- Nb3Ti (space group P4/mmm), scandium atom occupying a niobium lattice site (Sc_Nb) (next to 4 Nb and 4 Ti), Sc doping level: 16.7%: hybrid DFT (HSE06) density of states within about 0.4 eV of the Fermi energy 1.124 states/eV per atom
- PdPtTiMg (space group F-43m), neutral platinum-on-palladium antisite defect (Pt_Pd), periodic cell with 32 atoms: r²SCAN+rVV10+SOC density of states within about 0.4 eV of the Fermi energy 0.699 states/eV per atom
- Pt5NiP (space group P4/mmm): hybrid DFT (HSE06) (remark: not the ground state; doubtful) density of states within about 0.4 eV of the Fermi energy 0.578 states/eV per atom
- SnPdF6 (space group P-31c), chromium atom occupying a palladium lattice site (Cr_Pd), 1 in every 6 substituted: r²SCAN+rVV10 density of states within about 0.4 eV of the Fermi energy 0.209 states/eV per atom, spin polarization around the Fermi energy -100 %, maximum spin magnetic moment on a single atom 2.600 μ_B
- Ga3Co2Ti3 (space group P31m): hybrid DFT (HSE06) density of states within about 0.4 eV of the Fermi energy 0.291 states/eV per atom
- Sn2Ni3CoY4 (space group Cm): DFT-PBEsol density of states within about 0.4 eV of the Fermi energy 0.743 states/eV per atom, excess enthalpy over a mechanical mixture of Cmmm Y2Ni2Sn and Cmmm Y2Co2Sn 5.107 meV atom⁻¹
- Sc3ZrGa12 (space group P4/mmm): DFT (r2SCAN) density of states within about 0.4 eV of the Fermi energy 0.341 states/eV per atom
- Y8SiAs4S3 (space group R-3m), bismuth atom occupying an arsenic lattice site (Bi_As) (site 1 of 2), 1 in every 8 substituted: SG4 density of states within about 0.4 eV of the Fermi energy 0.253 states/eV per atom